DFT results

| compound | symmetry | functional | result |
|---|---|---|---|
| PuMn₂CaO₆ | Cm | r2SCAN+U | mean atomic volume 11.2 Å³ per atom |
| copper(I) tetrafluoroborate (CuBF₄) | P2₁/c | DFT (r2SCAN) | avg. Bader vol. (Cu) 15.1 Å³; avg. Bader vol. (B) 1.0 Å³; avg. Bader vol. (F) 13.8 Å³ |
| Al₆Ag | R-3 | DFT (r2SCAN) | shortest Al–Al bond length 2.81 Å; minimum silver–aluminum bond distance d_min 2.84 Å |
| PtPd₃Ca₄ | P4/mmm | DFT (r2SCAN) | width of the hyperbolic frequency range 0.00 eV; mean interband ε″ (800–2500 nm) 45 |
| W₂Gd₂O₉ | Cmcm | DFT (r2SCAN) | m_h* along c 28 mₑ; m_h* along a 33 mₑ; hole effective mass along b 40 mₑ |
| LaZr2Ag | P4mm | DFT (r2SCAN) | minimum zirconium–silver bond distance d_min 2.97 Å; shortest Zr–Zr bond length 3.12 Å; shortest La–La bond length 3.33 Å |
| SnAl₃IrY₃Ge | P-6 | DFT (r2SCAN) | elastic modulus c11 155 GPa; elastic modulus c12 49.8 GPa; elastic modulus c13 63.2 GPa; elastic modulus c33 200 GPa; elastic modulus c44 92.3 GPa |
| In₈AgLi₂ | P4/mmm | DFT (r2SCAN) | lightness (L*) 93; CIE a* 0.00; CIELAB yellow-blue coordinate b* 1; CIELAB chroma C* 1 |
| Pt₇TaSr₂P₃ | I-4m2 | DFT (r2SCAN) | density of states at the Fermi level with spin-orbit coupling 0.47 per eV per atom |
| RuFeSrGe₂ | I-4m2 | DFT (r2SCAN) | n(Fe 3d) per atom summed over filled states 6.7; iron 3d band centre (filled states only, Fermi level at zero) -2.95 eV; n(Ru 4d) per atom summed over filled states 7.5; ruthenium 4d band centre (filled states only, Fermi level at zero) -2.51 eV; n(Ge 4s) per atom summed over filled states 1.5; germanium 4s band centre (filled states only, Fermi level at zero) -9.06 eV |
| In₄AuMg₅ | P4/mmm | DFT (r2SCAN) | average Bader charge of Mg 1.47 e; average Bader charge of Au -2.03 e; average Bader charge of In -1.33 e |
| InKGe₂O₆ | C2/c | r2SCAN+SOC | valence-band spin splitting Δ_v 0.00 meV; k-linear spin-splitting coefficient of the valence band 0.00 eV Å; conduction-band spin splitting 0.00 meV; CB spin-splitting coefficient α 0.00 eV Å |
| manganese tetrafluoride (MnF₄) | Cmce | hybrid DFT (HSE06) | largest magnitude of the magnetisation integrated over one Mn-centred atomic sphere 2.38 μB; largest magnitude of the magnetisation integrated over one F-centred atomic sphere 0.10 μB |
| C₁₇H₁₁FN₄O₃S₂ | P-1 | r2SCAN+rVV10 | enthalpy of formation -0.08 eV atom⁻¹ |
| Pd₄LaBa | F-43m | DFT (r2SCAN) | small-sphere absorption in water over the 400–700 nm range 13 μm²/μm³; small-sphere absorption in water over the 700–1350 nm range 5.1 μm²/μm³ |
| Ga₃Co₄Ti₂ | P-3m1 | DFT (r2SCAN) | G 65.3 GPa; Young's modulus of elasticity 172 GPa; Poisson ratio 0.32; volumetric mass density 7.79 g cm⁻³; bulk modulus (K) 156 GPa; A^U 2.9 |
| CoHf₃Ge₃ | C2/m | DFT (r2SCAN) | mean atomic volume 16.9 Å³ per atom |
| V4CrRu3 | Pmmm | DFT (r2SCAN) | n(V 3d) per atom summed over filled states 3.8; vanadium 3d band centre (filled states only, Fermi level at zero) -2.56 eV; n(Cr 3d) per atom summed over filled states 5.2; chromium 3d band centre (filled states only, Fermi level at zero) -2.12 eV; n(Ru 4d) per atom summed over filled states 7.3; ruthenium 4d band centre (filled states only, Fermi level at zero) -3.56 eV |
| Mn₂Cl₃F | C2/m | r2SCAN+U+rVV10 shifted to the HSE06 gap | long-wavelength limit of the optical refractive index n_∞ 1.71; electronic part of the relative permittivity (ε_el) 2.91; refractive index n (λ = 589 nm) 1.73; optical anisotropy Δn in the long-wavelength limit 0.030; Δn(589 nm) 0.033; Abbe no. 43 |
| In₃CuPd₂La₃ | P-62m | DFT (r2SCAN) | minimum copper–indium bond distance d_min 2.78 Å; minimum palladium–indium bond distance d_min 3.00 Å; minimum lanthanum–palladium bond distance d_min 3.12 Å |
| In₃Ir₂Ba | Cmcm | DFT (r2SCAN) | width of the hyperbolic frequency range 0.00 eV; mean interband ε″ (800–2500 nm) 38 |
| Mn₆Mg₄TlO₁₅ | R32 | r2SCAN+U | conduction-band density-of-states effective mass 6.1 mₑ; electron effective density of states (Nc) at 300 K 3.8e+20 cm^-3; CB1–CB2 separation within the CBM spin channel 0.27 eV; absolute energy difference between the majority- and minority-spin conduction band edges 1.28 eV; hole effective mass m_h* 0.93 mₑ; hole DOS mass m_dh 2.5 mₑ |
| YInS3 | Ama2 | hybrid DFT (HSE06) | theoretical band gap E_g 3.03 eV |
| Zn₅Ir₆Si | Immm | DFT (r2SCAN) | EFG V_zz (Si) 0.76 ×10²¹ V/m²; Si-site field-gradient asymmetry parameter 0.85 |